Simulation summary

With LDA+U, we obtain for MgMnTe2 (P3m1) (remark: not the ground state; doubtful) an electron effective mass m* of 1.84 m_0. With PBE, we obtain for monoclinic Sc2In3AlN6 (P2/m) an electron effective mass m* of 0.12 m_0.